crystal & symmetry & method & formation energy [eV per atom] & experiment \\
\hline
LiNiF₃ & Pnma & LDA & -2.30 & - \\
KTl₂CrO₄ & Imm2 & r²SCAN+U & -1.52 & - \\
LiAlTcO₄ & Imm2 & r2SCAN & -2.33 & - \\
Ra(IO₃)₂ & C2/c & PBE & -1.02 & Ra(IO3)2 (phase not stated): formation enthalpy = -245.4 kcal/mol (single crystal, 298 K) \\
TlBa₂GdTe₄ & Fmm2 & r²SCAN+rVV10 & -1.58 & - \\
CaCO3 & P-62c & optB86b-vdW & -2.38 & CaCO3 (phase not stated): formation enthalpy = -1207.1 kJ/mol, or -2.5022 eV/atom (298 K, polymorph not named, listed separately from calcite) \\
ThOs₃Si₂ & P6/mmm & r2SCAN & -0.54 & - \\
ordered Cs₁.₅Li₀.₅S & P2₁/m & r2SCAN & -1.27 & - \\